Q: What does r2SCAN on r2SCAN+rVV10 geometries give for a C atom (in C11H24HfN3; bonded to H, 2 C and Hf; one of 5 alike) of reacted HfCp(NMe2)3 (turned into C11H24HfN3 (with H from the slab, on O)) on amorphous SiO₂ surface at a coverage of 4.1 OH per nm² (θ = 0.69 nm⁻²) (remark: one small patch, and a learned potential made the glass; the surface is metastable, as it has a lower form; other products may be lower)?
A: The Q_Bader of C (ground state) is -0.09 e, the Bader charge of C with the core hole (hole charge included) is -1.26 e and the increase in the adsorbate's Bader electron population with the core hole (an overestimate of the charge transfer) is 0.09.